TiMo5 (space group P4/mmm), (101) surface, 6.0 Å slab; EAM (force field); surface energy per unit area: 2.3 J/m^2
PtCuAl4 (space group Cmme), (110) surface, 6.6 Å slab; PBE; WF: 4.3 eV
AgS (space group C2/c); PW91; ΔHf: 0.0 eV per atom
GaAlO3 (space group R-3), (10-11) surface, 8.1 Å film; SevenNet-l3i5+D3(BJ) (machine-learned potential); surface energy per unit area: 2.0 J/m^2
LaYTa2O8 (space group P2), neutral Ta self-interstitial (Ta(i)), 24-site supercell; PBEsol; M_tot per cell: 1 μ_B; highest spin magnetic moment among all atomic sites: 0.359 μ_B
Sn2PbSi (space group P2_1/m), (010) surface, 8.9 Å slab; r2SCAN; average nearest-neighbor distance: 2.668 Å; height difference between the highest and lowest nuclei in the film: 6.893 Å; min. internuclear distance: 2.617 Å
HfGeSi4N8 (space group P1); PBE; effective mass of electrons: 0.62 m0
rock-salt BaSe (space group Fm-3m), (110) surface, 13.9 Å film; PBE (remark: doubtful: it includes the strain energy of another functional's geometry); surface energy per unit area: 0.6 J/m^2
Au5CuSn6 (space group P-3m1); PET-OMAD-S (machine-learned potential); V/N: 22 Å^3/atom
AuGa, (001) film, about 9 Å thick, with zinc in place of the outermost gallium; r2SCAN; WF: 4.2 eV
MgCdZn4O5Cl (space group P1), dopants far apart; PET-MAD-S 1.6 (machine-learned potential); E_int of the pair (< 0 for attraction): 0.713 eV
Ge9Sn (space group R3m), neutral Ge vacancy (site 5 of 9), 30-atom cell; PBEsol; mean density of states in a window of roughly ±0.4 eV centred on EF: 0.232 states/eV per atom
NbSF2 (space group P4/mmm), Nb-site Ta (TaNb), with 12.5% tantalum; PBEsol; mean density of states in a window of roughly ±0.4 eV centred on EF: 0.452 states/eV per atom
ordered Ba0.5Sr0.5TiO3 (space group Pmm2); PBEsol; V/N: 12 Å^3/atom
ordered Ga0.5Al0.5P0.5Sb0.5 (space group R3m), (11-20) surface, 8.3 Å slab; PET-MAD-S 1.6+D3(BJ) (machine-learned potential); surface energy per unit area: 0.8 J/m^2
GaSb (space group P3m1), neutral Ga vacancy, 36-atom cell; HSE03; M_tot per cell: 1 μ_B; highest spin magnetic moment among all atomic sites: 0.084 μ_B